Simulation summary

When a gallium–nitrogen defect pair (GaZn–NO) in OZn is calculated with HSE06 hybrid DFT (remark: shallow levels aren't counted), the highest stable charge is 1 e and the lowest stable charge is 0 e.

When Si<sub>i</sub> migration in hexagonal La<sub>2</sub>O<sub>3</sub> in P-3m1 (q=+4) is calculated with r2SCAN meta-GGA (remark: The lowest form's or the saddle's largest moves, in the smaller cell and then in HSE06, add up to over 0.8 Å, so HSE06's value is less sure), the migration barrier (within the (0 0 1) plane) is 2.35 eV and the upper bound on the migration barrier (in all three dimensions) is 3.14 eV.